Computed values

Compound, Case, Method, Remark, Result
bare Ru(0001), "reaction Ru(EtCp)2 → C14H17Ru* + H* (by C-H scission; Ru(EtCp)2 = bis(ethylcyclopentadienyl)ruthenium) at a full inhibitor layer of C6H6 (bound by C6H6 → C6H6*; 2.5 per nm²), less one molecule per cell,, 1.57 nm² cell", r²SCAN+rVV10, "the inhibitors move aside, over an unknown barrier", C–H distance between the reacting atoms in the transition state 1.35 Å; H–Ru distance between the reacting atoms in the transition state 1.76 Å; C–Ru distance between the reacting atoms in the transition state 2.19 Å
"W (110), bare", "reaction Zr(NMe2)4 → C8H23N4Zr* + H* (by C-H scission; Zr(NMe2)4 = tetrakis(dimethylamido)zirconium) at a full inhibitor layer of acetic acid (bound by AcOH → C2H3O2* + ½ H2; 7.4 per nm²), 1.48 nm² cell", r²SCAN+rVV10, "the inhibitors move aside, over an unknown barrier", C–H distance between the reacting atoms in the transition state 1.62 Å; H–W distance between the reacting atoms in the transition state 1.92 Å; C–W distance between the reacting atoms in the transition state 3.15 Å